First-principles data

C16H12ClNO3 (P-1); r2SCAN+rVV10; formation energy -0.19 eV per atom
orthorhombic InB₄O₇ (Pmn2₁, no. 31); r²SCAN; formation energy -2.33 eV per atom
MgPdAu (Cm); r²SCAN; formation energy -0.58 eV per atom
tetragonal Cs₂RbCr₂Br₇ (I4/mmm, no. 139); r2SCAN+U+rVV10; formation energy -1.52 eV per atom
monoclinic Sc₈PdAu₂ (C2/m, no. 12); r²SCAN; formation energy -0.53 eV per atom
α-AgNpO₂(SeO₃); r²SCAN; formation energy -1.81 eV per atom
tetragonal Pd₂PtAgB (P4/mmm, no. 123); r²SCAN; formation energy -0.19 eV per atom
Tl2Ba2CuO6 (I4/mmm); r2SCAN+U; formation energy -1.67 eV per atom
trigonal CsLuCr₂O₈ (P-3m1, no. 164); r²SCAN; formation energy -2.41 eV per atom
Zn3(AsO4)2 (P21/c); r²SCAN; formation energy -1.53 eV per atom
orthorhombic Sc₄Ni₃Rh (Pmmm, no. 47); r²SCAN; formation energy -0.61 eV per atom
rhombohedral Ac₂GeBr₂ (R-3m, no. 166); r2SCAN+rVV10; formation energy -1.71 eV per atom
tetragonal Mg₅In₄ (I4/mmm, no. 139); r²SCAN; formation energy -0.10 eV per atom
monoclinic La₃Pt₃Al₈ (C2/m, no. 12); r²SCAN; formation energy -0.86 eV per atom
triclinic C₆H₁₉N₇O₄ (P-1, no. 2); r2SCAN+rVV10; formation energy -0.49 eV per atom
shandite-type Pd₃Tl₂S₂; r²SCAN; formation energy -0.42 eV per atom